Simulation summary

compound; symmetry; system; theory; remark; result
the aqueous equilibrium [Mn(H2O)6]³⁺ + H2PO4⁻ ⇌ [Mn(H2PO4)(H2O)5]²⁺ + H2O; -; ligand, in any protonation state: phosphate; ωB97M-V/SMD//B3LYP-D4 with 12 explicit outer waters; "this method missed its lab check; the method's mean absolute error on like measurements is 2.5 log units"; "log10 of the complex formation constant at 25 °C 2.3; ΔG°_rxn(25 °C) -13.3 kJ mol⁻¹"
Si(110), with one H on each top Si atom; -; etch step (*Si)(*SiH)2Si• + BCl3(g) → (*Si)(*SiH)2SiCl + BCl2(g) (the dangling bond taking Cl from BCl3), 1.25 nm² cell; HSE06-D3(BJ)//r2SCAN+rVV10; its k-points omit Γ, so the gap may be too wide; E_LUMO of the reacted slab (E_vac = 0, any gas product removed) -3.20 eV
TiSi2(001) (Strukturbericht C54, clean surface); -; "surface Ti atom (bonded to 7 Si, and to Br of the adsorbate; level with the adsorbate-free surface's top heavy atom) beside adsorbed atomic Br, surface coverage 0.64 nm⁻²"; r2SCAN ΔSCF on r2SCAN+rVV10 geometries; "its lab check passed, but had no case like this; the thin slab distorts; the surface is metastable, as it has a lower form; includes a rearrangement of the slab; a bond of the surface opens"; "Ti 2p3/2 chemical shift referenced to the substrate's own Ti 2p3/2 line 0.66 eV; initial-state contribution to the Ti 2p3/2 core-level shift relative to the substrate peak 1.02 eV; final-state relaxation term in BE(Ti 2p3/2) − BE(substrate Ti 2p3/2) -0.36 eV"
interstitial O near the a-Al2O3/a-InGaZn4O7 interface; -; 4.4 Å into the amorphous Al2O3 from interface 1, bonded to 3 Al at charge +2, bonded to 4 Al at charge -2, Fermi level at the VBM of amorphous InGaZn4O7, against O2 molecules; r²SCAN; "one site in one model; not checked against measurements"; E^f (q = -2) 1.94 eV
H/Ge(111) at a coverage of one H on every top-layer Ge atom; -; "etch step (*Ge)Ge(OH)3 + H2O(g) + NH3(g) → *GeH + Ge(OH)4(g) + NH3(g) (H2O breaking the last Ge-Ge back bond, with NH3 as the proton's relay; once the site has reacted with 2 H2O), 1.25 nm² slab model"; r2SCAN+rVV10; "its k-points omit Γ, so the gap may be too wide; may include the relief of strain in an etched pit"; "top of the slab's occupied states relative to vacuum at the end of the step, with any evolved gas removed -4.71 eV; E_LUMO of the reacted slab (E_vac = 0, any gas product removed) -3.15 eV"
reaction CoCl2* + H* → CoCl* + HCl* on Co/Si-terminated CoSi(100) precovered with 15.4 H per nm²; -; lateral cell area: 1.17 nm²; optB88-vdW//rev-vdW-DF2; "this method puts whole depositions too far uphill; the program warned about an electronic state"; energy change of the surface reaction, each species adsorbed on its own 0.50 eV
aqueous [Te(C3H3O4)(OH)3] complex; -; "seesaw, singlet, ligand bound by 1 carboxyl O, protonated at carboxyl O; ligand, in any protonation state: malonate"; ωB97M-V/SMD//B3LYP-D4 with no outer waters; -; "E_HOMO -10.451 eV; ε_LUMO (orbital may be diffuse) 0.287 eV; implicit solvation energy -120.0 kJ mol⁻¹; electric dipole moment (μ) 9.16 D"
amorphous oxide with a metal composition of In:Ga:Zn = 2:3:1; -; "O atom (bonded to 3 In and 1 Ga; 3.89 Å from the defect) at an O vacancy holding one H (charge +1; as H on metal; the missing O was bonded to 2 In and 2 Ga; nearest metals In at 2.1 Å, Ga at 2.2 Å, Ga at 2.4 Å, In at 2.5 Å and Zn at 2.9 Å)"; r²SCAN; "such values missed their lab check; a learned potential made the glass; the sign means little, as η is near 1"; "electric quadrupole coupling constant C_Q of the O-17 nucleus -2.51 MHz; quadrupole asymmetry parameter η 0.96"
ZnTe (zinc telluride); -; platinum in an interstitial position (Pt(i)); r2SCAN+rVV10 with HSE06 band edges; "a lower state may be missing; such peaks were too low in GaN"; free-to-bound emission peak (radiative electron capture, initial q = +1) 1.89 eV
bixbyite indium oxide; Ia-3, no. 206; indium-site barium (BaIn), S6 site of the In sublattice, net charge -1, 1x10^20 defects per cm^3, ignoring scattering by free electrons and holes; PBEsol (partly with r2SCAN force constants) + T-matrix and Boltzmann transport; "the same calculation in r2SCAN missed its lab check on dopants that give free carriers; rough, as an atom is too loosely held to be harmonic"; phonon thermal conductivity at 300 K with the defect's mass mismatch but unchanged force constants 12.7 W m⁻¹ K⁻¹
pre-reaction complex of the gas-phase protolysis Nb(CH3)3Cl2 + N2H4 → Nb(NH2NH)(CH3)3Cl + HCl; -; spin multiplicity 1; ωB97M-V//ωB97X-D3(BJ); not checked against measurements; H − H(separated reactants) at 298 K -67.2 kJ mol⁻¹
cluster of 6 Co atoms on the bare AlN(10-10) surface; -; most stable three-dimensional or standing geometry; r2SCAN+rVV10; -; "minimum intra-cluster Co-Co bond length 2.27 Å; shortest distance to a surface N atom 1.89 Å; total Bader charge of the cluster -0.02 e; Hirshfeld net spin population N↑ − N↓ of the cluster 12.2 μB; cluster–substrate binding energy excluding the relaxation of the detached cluster (positive = bound) 9.54 eV"
gaseous LaH(OiPr)2; -; name: hydridodiisopropoxolanthanum; ωB97X-D3(BJ); -; "La–H distance (center to ligand) 2.186 Å; La–O distance (center to ligand) 2.163 Å; H–La–O interatomic angle 112 degrees; angle between two La–O bonds 111 degrees"
(101)-oriented alpha-cristobalite SiO2 with 4.9 Q3 Si-OH surface sites per nm²; -; "band of the O-H stretch of weakly hydrogen-bonded OH bonded to Si (the higher in wavenumber of 2 such; 2 modes per cell) at the reacting site before the step O-H* + SiMe2(NMe2)2 → O-SiMe(NMe2)2* + CH4, A_cell = 1.6 nm²"; r2SCAN+rVV10; not checked against measurements; IR intensity per cell from the dynamic dipole normal to the surface 8.4 km/mol
clean Rh(111); -; ordered monolayer of the phosphonic acid C11H23O3P (R-PO(OH)2 → RPO3H* + ½ H2, R = undec-10-enyl); optB88-vdW on rev-vdW-DF2 geometries; this kind of calculation missed its lab check; most stable coverage by energy per molecule (among 3.22, 4.02 and 4.6) 4.02 molecules/nm²
the reaction CoCl2* → CoCl* + Cl* on Si-terminated CoSi2(111) precovered with 9.0 Cl per nm²; -; 1.12 nm² cell; rev-vdW-DF2; "this method missed its lab check on clean surfaces' barriers; the surface itself rearranges; the layer rearranges into a higher form than its reference, and a lower one may exist; the saddle has no imaginary mode on a rigid slab; may include a further rebuilding of the surface; the saddle is mainly another motion than the bond's breaking"; reverse activation barrier from the separately adsorbed products 0.60 eV
aminated monoclinic HfO2(001), with 3.8 bridging NH2 and 3.8 bridging OH per nm²; -; "O atom (in C6O6W; bonded to C; 4.7 Å above the adsorbate-free surface's top heavy atom) of reacted W(CO)6 (turned into C6H2NO6W (with NH2 from the slab, on Hf)), coverage 0.95 per nm²"; HSE06 ΔSCF on r2SCAN+rVV10 geometries; "its lab check passed, but had no case like this; the surface is metastable, as it has a lower form; other products may be lower"; "O 1s binding energy (referenced to the vacuum level of the adsorbate-free surface, calibrated to one measured line) 537.20 eV; O 1s chemical shift referenced to the substrate's own O 1s line 2.51 eV"
solid Co(C17H23)2 (C17H23 has SMILES CC(C)(C)c1c[c-](C(C)(C)C)c2ccccc12); -; P21/c phase, molecular solid, 4 formula units in each primitive cell; rev-vdW-DF2; -; "mean Co–C bond distance 2.160 Å; shortest intermolecular C···H distance 2.58 Å; shortest intermolecular H···H distance 2.20 Å; shortest intermolecular C···C distance 3.57 Å"
amorphous In-Ga-O with In:Ga = 1:5; -; O atom (neighbours Ga at 1.81 Å (which has 4 O), Ga at 2.03 Å (6 O), In at 2.20 Å (5 O)), defect-free, melt-quenched sample 1, broadened by 1 eV, energy scale aligned to the experimental peak of ZnO; r2SCAN with half a core hole; "not checked against measurements; a learned potential made the glass"; "X-ray absorption cross-section σ at O K-edge peak 1 of 3 1.32 Mb; O K-edge XANES peak height (absolute cross section, 2nd of 3 peaks) 0.92 Mb; O K-edge absorption cross section at the 3rd of 3 peaks 0.71 Mb"
rutile germanium dioxide; -; gallium–aluminum defect pair (GaGe–AlGe), global-minimum configuration found for each charge state; DD-r2SCAN; "the supercell may bias an open shell's anisotropy; not checked against measurements"; "minimum principal component of the elastic dipole tensor, charge state -1, Fermi level at the valence band maximum (positive for expansion) 1.7 eV; intermediate principal value of the elastic dipole tensor (positive = expansive) for charge state -1, Fermi level at the VBM 7.0 eV; elastic dipole tensor, max. principal value (q = -1, EF at VBM, > 0 for expansion) 9.6 eV"
an extra Zr atom in hydrogenated amorphous silicon nitride (SiN:H) with 20% H; -; mean over cells' lowest sites; HSE06 on r2SCAN geometries; "not checked against measurements; the glass is a bond-switching model"; ε(4+/2+) − Ev 0.85 eV
reaction AlCpI2* → AlCpI* + I* on Al-terminated NiAl(100); -; -; RPBE//rev-vdW-DF2; -; saddle-point energy with respect to the gaseous reactant -1.69 eV
bare β-Ga2O3(010); -; reaction Ga* + 3 Hdmae(g) → Ga vacancy holding 3 H + Ga(dmae)3(g) (dmae = 2-dimethylaminoethoxide) at a top Ga atom (originally bonded to 3 O), 1.37 nm² cell; ωB97M-V//r2SCAN+rVV10; "r2SCAN+rVV10 missed its lab check on which materials etch; the surface is metastable, as it has a lower form"; overall ΔE per removed atom -3.51 eV
H2O adsorbed on Al-terminated D023-ZrAl3(110); -; -; RPBE//rev-vdW-DF2; the same calculation in rev-vdW-DF2 missed its lab check; binding energy to the surface (negative if bound) -0.30 eV